First-principles data

trigonal Al1 Ga2 N1 P2 (space group No. 156) by WC → calculated bandgap energy 0.0 eV
trigonal C1 Ge1 Si4 (space group No. 156) by HSE06 → formation enthalpy 0.3 eV atom⁻¹